Calculated properties

With the study of a defect (r2SCAN, against HSE06's band edges), we obtain for a copper interstitial in Ir3Si5 (P21/c, #14) a defect's formation energy in mid-gap, under the growth that favours it of 0.36 eV and an interstitial's formation energy in mid-gap, from its element of 0.36 eV.